compound & symmetry & case & theory & remark & calculated E_g [eV] & measured \\
\hline
K₄LiCuAsSb & Cm & - & DFT (PBEsol) & - & 1.01 & - \\
In₂AlAs₃ & Cmcm & - & HSE06 hybrid DFT & - & 0.00 & - \\
KAlSeTe & P21 & - & DFT (PBEsol) & - & 2.39 & - \\
RbLi2BrCl2 & Immm & +1.6% uniaxial strain along [010] & HSE06 hybrid DFT & - & 6.03 & - \\
Mg₅Cu₃ & Cmmm & - & r2SCAN meta-GGA & - & 0.00 & - \\
SrScF₅ & Immm & - & TPSS & - & 6.75 & - \\
Si3Ge2Sn & I-4m2 & - & OFR2 & - & 0.31 & - \\
Ga₂GeN & P6₃/mmc & under 3 GPa & DFT-LDA & - & 0.00 & - \\
BaLa₂FeO₆ & R3̄ & - & r2SCAN meta-GGA & doubtful & 0.81 & - \\
C₇H₆N₄S & P1̄ & under 0.5 GPa & DD-RSH-CAM & - & 4.21 & - \\
Cu3AsSe4 & Pmm2 & - & HSE06 hybrid DFT & - & 0.00 & Cu3AsSe4 (I-42m): band gap = 0.88 eV (298 K) \\
C₁₆H₁₀ZnN₄S₄ & C2 & +2% isotropic strain within the (010) plane & HSE06+D3(BJ) & - & 3.58 & - \\